DFT results

formula, system, functional, remark, "core-level W 4f7/2 binding energy (from the Fermi level, calibrated to one measured line) [eV]"
adsorbate-free Cu (100) facet, "W atom (in Cl4W; bonded to 4 Cl, and to 3 Cu of the surface) of the adsorbed product of the step WCl5 → WCl4* + Cl*, adsorbate coverage of 0.99 per nm²", r²SCAN ΔSCF on r²SCAN+rVV10 geometries, "its lab check passed, but had no case like this; may be in another magnetic state; its calibration, in a metal, may not carry over; the product may have lower forms; less sure for a transition metal in a compound", 31.32